Simulation summary

[DFT (r2SCAN)] IrCu3Al4 in Cmmm: near-Fermi-level density of states (DOS, window half-width ≈ 0.2 eV) = 0.215 states/eV per atom
[MS0] La2Mo2Al2C in C2/m, on the lattice of La2Fe2Al2C: near-Fermi-level density of states (DOS, window half-width ≈ 0.2 eV) = 0.821 states/eV per atom
[rev-vdW-DF2] Li2MgCuF6 in P4/mmm: near-Fermi-level density of states (DOS, window half-width ≈ 0.2 eV) = 0.162 states/eV per atom, spin polarisation near the Fermi level = -60.81 %, highest spin magnetic moment among all atomic sites = 0.638 Bohr magnetons
[hybrid DFT (HSE06)] Y3FeMg5 in P-62m, same cell size and shape as Y3FeIn5: near-Fermi-level density of states (DOS, window half-width ≈ 0.2 eV) = 0.682 states/eV per atom, spin polarisation near the Fermi level = -17.58 %, highest spin magnetic moment among all atomic sites = 3.222 Bohr magnetons
[DFT-PBEsol] Co2TaSi2 in I4/mmm, +2.4% biaxial strain parallel to (100): near-Fermi-level density of states (DOS, window half-width ≈ 0.2 eV) = 0.491 states/eV per atom, strain energy per atom = 15.96 meV atom⁻¹, avg. in-plane stress (+ = tension) = 8.313 GPa
[DFT (LDA)] Ru2RhAl in P4/mmm: near-Fermi-level density of states (DOS, window half-width ≈ 0.2 eV) = 1.224 states/eV per atom, average Fermi velocity = 3.025 10⁵ m/s, Voigt–Reuss–Hill shear modulus = 86.06 GPa, Hill-averaged Young's modulus = 233.4 GPa, elastic constant C11 = 471.3 GPa, elastic constant C12 = 103.9 GPa
[DFT (LDA)] YNiIn in P-62m: near-Fermi-level density of states (DOS, window half-width ≈ 0.2 eV) = 0.807 states/eV per atom
[optB86b-vdW] Au2In2SnSb in R3m: near-Fermi-level density of states (DOS, window half-width ≈ 0.2 eV) = 0.365 states/eV per atom
[HSE12s] ThCr2Si2-type BaPd2As2 in I4/mmm, pressure: 4.5 GPa: near-Fermi-level density of states (DOS, window half-width ≈ 0.2 eV) = 0.341 states/eV per atom
[rev-vdW-DF2] WV2S2Se4 in P3m1, [11-20], [1-100] shear strain component = +4.5%: near-Fermi-level density of states (DOS, window half-width ≈ 0.2 eV) = 0.327 states/eV per atom, spin polarisation near the Fermi level = -5.96 %, highest spin magnetic moment among all atomic sites = 0.804 Bohr magnetons, strain energy per atom = 7.360 meV atom⁻¹, shear stress τ = 2.620 GPa
[DFT-PBEsol] Ni6AlS2 in I4mm: near-Fermi-level density of states (DOS, window half-width ≈ 0.2 eV) = 0.600 states/eV per atom
[WC] K2AlF6 in P-3m1, pressure: 15 GPa: near-Fermi-level density of states (DOS, window half-width ≈ 0.2 eV) = 1.204 states/eV per atom